Simulation summary

TaSnS2Se2 (C2/m) was studied in PBE+D3(BJ), where its crystallographic density Dx equals 6.297 g cm⁻³, its mean nearest-neighbor separation equals 2.556 Å, its lattice constant a equals 13.24 Å, its b-axis lattice constant equals 3.564 Å, its c equals 6.647 Å and its β angle of the conventional unit cell equals 118.7 deg. Within PBEsol, PbAs (P-6m2) is found to have a crystallographic density Dx of 9.636 g cm⁻³, a mean nearest-neighbor separation of 3.236 Å, a lattice constant a of 3.267 Å, a c of 5.260 Å and an avg. NN distance at the As site (12 neighbors) of 3.252 Å.